half-Heusler MgPtSb was studied in DFT (r2SCAN), where its lowest principal value of ρe-ph at 300 K from the r2SCAN functional equals 11.71 uOhm cm, its resistivity anisotropy ρ_max/ρ_min (r2SCAN) equals 1, its electrical resistivity due to phonon scattering at 77 K, calculated with Ziman's formula and the r2SCAN functional equals 2.15 uOhm cm, its phonon-limited temperature coefficient of resistivity α (r2SCAN, 300 K) equals 0.353 % per K, its Drude mean free time of electrons at 300 K from the r2SCAN functional equals 10.6 fs and its unscreened plasma frequency ωp from the r²SCAN functional equals 6.28 eV. Within DFT (r2SCAN), V4AlGeC2 in P-6m2 is found to have a lowest principal value of ρe-ph at 300 K from the r2SCAN functional of 12.92 uOhm cm, a resistivity anisotropy ρ_max/ρ_min (r2SCAN) of 6.02, an electrical resistivity due to phonon scattering at 77 K, calculated with Ziman's formula and the r2SCAN functional of 1.48 uOhm cm, a phonon-limited temperature coefficient of resistivity α (300 K) of 0.44 % per K, a Drude mean free time of electrons at 300 K from the r2SCAN functional of 18.9 fs and an unscreened plasma frequency ωp from the r²SCAN functional of 3.81 eV. Within DFT (r2SCAN), LaThBeSi3 in C2221 is found to have a lowest principal value of ρe-ph at 300 K from the r2SCAN functional of 26.17 uOhm cm. ThSn in Fm-3m was studied in DFT (r2SCAN), where its lowest principal value of ρe-ph at 300 K from the r2SCAN functional equals 35.67 uOhm cm, its resistivity anisotropy ρ_max/ρ_min (r2SCAN) equals 1, its electrical resistivity due to phonon scattering at 77 K, calculated with Ziman's formula and the r2SCAN functional equals 6.75 uOhm cm, its phonon-limited temperature coefficient of resistivity α (r2SCAN, 300 K) equals 0.35 % per K, its Drude mean free time of electrons at 300 K from the r2SCAN functional equals 45.9 fs and its unscreened plasma frequency ωp from the r²SCAN functional equals 1.73 eV. LiNi2P2 in I4/mmm was studied in DFT (r2SCAN), where its lowest principal value of ρe-ph at 300 K from the r2SCAN functional equals 18.59 uOhm cm, its resistivity anisotropy ρ_max/ρ_min (r2SCAN) equals 1.2, its electron-phonon resistivity at 77 K in the Ziman approximation equals 2.74 uOhm cm, its phonon-limited temperature coefficient of resistivity α (r2SCAN, 300 K) equals 0.385 % per K, its Drude mean free time of electrons at 300 K from the r2SCAN functional equals 11.4 fs and its unscreened plasma frequency ωp from the r²SCAN functional equals 4.52 eV. MgPdGa in Pnma was studied in DFT (r2SCAN), where its lowest principal value of ρe-ph at 300 K from the r2SCAN functional equals 8.69 uOhm cm, its resistivity anisotropy ρ_max/ρ_min (r2SCAN) equals 2.54, its electrical resistivity due to phonon scattering at 77 K, calculated with Ziman's formula and the r2SCAN functional equals 2.42 uOhm cm, its phonon-limited temperature coefficient of resistivity α (300 K) equals 0.356 % per K, its Drude mean free time of electrons at 300 K from the r2SCAN functional equals 12.5 fs and its unscreened plasma frequency ωp from the r²SCAN functional equals 5.36 eV. Within DFT (r2SCAN), La3TlN in Pm-3m is found to have a lowest principal value of ρe-ph at 300 K from the r2SCAN functional of 42.00 uOhm cm, a resistivity anisotropy ρ_max/ρ_min (r2SCAN) of 1, an electrical resistivity due to phonon scattering at 77 K, calculated with Ziman's formula and the r2SCAN functional of 7.27 uOhm cm, a phonon-limited temperature coefficient of resistivity α (r2SCAN, 300 K) of 0.365 % per K, a Drude mean free time of electrons at 300 K from the r2SCAN functional of 12.3 fs and an unscreened plasma frequency ωp from the r²SCAN functional of 3.08 eV. B2 IrAl in Pm-3m was studied in DFT (r2SCAN), where its lowest principal value of ρe-ph at 300 K from the r2SCAN functional equals 3.28 uOhm cm, its resistivity anisotropy ρ_max/ρ_min (r2SCAN) equals 1, its electrical resistivity due to phonon scattering at 77 K, calculated with Ziman's formula and the r2SCAN functional equals 0.48 uOhm cm, its phonon-limited temperature coefficient of resistivity α (r2SCAN, 300 K) equals 0.384 % per K, its Drude mean free time of electrons at 300 K from the r2SCAN functional equals 78.6 fs and its unscreened plasma frequency ωp from the r²SCAN functional equals 4.36 eV.